Calculated properties

| crystal | symmetry | system | method | remark | result |
|---|---|---|---|---|---|
| Al₂Ga₄N₅P | #156 | - | PBE | - | calculated band gap 0.00 eV |
| La2CdSe4 | I-42d | - | HSE06 | - | calculated smallest direct gap 1.931 eV |
| Sn₂Si₃CGe₄ | #160 | (0001) plane strained biaxially by +1.5% | PET-OMAD-S (machine-learned potential) | - | energy relative to the unstrained cell 4.514 meV/atom; mean in-plane stress, positive in tension 2.188 GPa |
| BiSbS₂I₂ | #31 | - | PBE+D3(BJ) | - | bulk modulus 22 GPa |
| Sc₂S₂Se | #164 | - | PET-OMat-S+D3(BJ) (machine-learned potential) | - | bulk modulus 33 GPa |
| NiFe₃B₂ | #42 | (001) plane strained biaxially by -1% | LDA | - | volume 8.2 Å³/atom |
| Y4Bi2NbSbS14 | C2/m | - | SevenNet-0 (machine-learned potential) | without LO-TO splitting | top optical phonon 376 cm-1 |
| HfCoGa5 | P4/mmm | +1% biaxial strain in the (001) plane | optB88-vdW | - | volume 16.6 Å³/atom |